Q: What does r2SCAN meta-GGA give for a Zn atom (bonded to 5 O; 2.80 Å from the defect) at interstitial H (charge +1; as a hydroxyl; nearest metals Ga at 2.4 Å, Zn at 2.5 Å, Zn at 2.7 Å, Zn at 2.8 Å and Ga at 2.9 Å) in amorphous InGaZnO4 (a-InGaZnO4) (remark: such values missed their lab check; a learned potential made the glass; includes a lasting rearrangement of the glass)?
A: The quadrupole coupling C_Q of ⁶⁷Zn is -31.8 MHz and the field-gradient asymmetry η is 0.16.